Task: estimate the DFT-r2SCAN result for Zn4STe2Se (Pmm2).
Answer: average electron effective mass 0.15 m0